DFT results

N12 run on MgCrGaS4 (Imma, orthorhombic), As_{S} defect (next to 1 Cr, 2 Ga and 1 Mg), 1 in every 16 substituted (remark: doubtful: the moment doesn't fit the electron count, so bands are partly filled on this k-mesh) finished: net magnetic moment of the simulation cell (spin only) = 11.65 μ_B, maximum spin magnetic moment on a single atom = 2.787 μ_B
r2SCAN+D3(BJ) run on 15R-ZnS, C_{S} defect (site 4 of 5), 20% C-doped (remark: doubtful: the moment doesn't fit the electron count, so bands are partly filled on this k-mesh) finished: net magnetic moment of the simulation cell (spin only) = 1.719 μ_B, maximum spin magnetic moment on a single atom = 0.863 μ_B
r2SCAN run on CsPbIrH6 (P3m1), neutral Cs vacancy, 72-atom cell finished: net magnetic moment of the simulation cell (spin only) = 1 μ_B, maximum spin magnetic moment on a single atom = 0.096 μ_B
r2SCAN run on Be3ZnS3Se (R3m, rhombohedral), P_{Se} defect, 1 in every 4 substituted (remark: doubtful: the moment doesn't fit the electron count, so bands are partly filled on this k-mesh) finished: net magnetic moment of the simulation cell (spin only) = 0.558 μ_B, maximum spin magnetic moment on a single atom = 0.144 μ_B
mBEEF run on BaCu2O2 (I41/amd, tetragonal), Co_{Cu} defect, 1 in every 12 substituted finished: net magnetic moment of the simulation cell (spin only) = 2.001 μ_B, maximum spin magnetic moment on a single atom = 1.900 μ_B
r2SCAN run on Ni2Mo3O8 (P63mc), neutral Mo vacancy, 26-atom cell finished: net magnetic moment of the simulation cell (spin only) = 8 μ_B, maximum spin magnetic moment on a single atom = 1.659 μ_B
PBEsol run on zinc-blende boron phosphide (No. 216), copper-on-boron substitution, 3.7% Cu doping (remark: doubtful) finished: net magnetic moment of the simulation cell (spin only) = 0.220 μ_B, maximum spin magnetic moment on a single atom = 0.034 μ_B
r2SCAN+rVV10 run on RuAgBi2O6 (R3, rhombohedral), neutral Cu_{i} defect, 30-atom simulation cell finished: net magnetic moment of the simulation cell (spin only) = 8 μ_B, maximum spin magnetic moment on a single atom = 1.560 μ_B